Computed values

Task: estimate the r²SCAN on r²SCAN+rVV10 geometries result for an O atom (in O4Ru; bonded to Ru, and to Si of the surface) of reacted RuO4 (turned into CH3O4Ru (with CH3 from the slab, on Si)) on α-cristobalite SiO2(101) with 2.4 OSiMe3 and 2.4 OH per nm² (coverage 0.61 per nm²) (remark: one of several forms of this termination; other products may be lower).
Answer: ground-state partial charge on O from Bader analysis -1.18 e, Bader charge of O with the core hole (hole charge included) -0.75 e and Bader electron gain ΔN of the adsorbate in response to core ionization (overestimates the transferred charge) 0.27